DFT results

According to ωB97M(2)//PBE0-D3(BJ), the gas-phase reaction B(OMe)3 + NH3 → B(NH2)(OMe)2 + MeOH (remark: not checked against measurements) has a ΔH(298 K) of reaction of 36.8 kJ/mol.
According to rev-vdW-DF2, F adatom on Ru(0001) precovered with 7.9 O atoms per nm² (1.02 nm² cell) (remark: this method missed its lab check on clean surfaces) has an adsorption energy (negative values indicate binding) of -3.80 eV and an adsorption energy difference from the bare surface (positive if weaker) of 0.48 eV.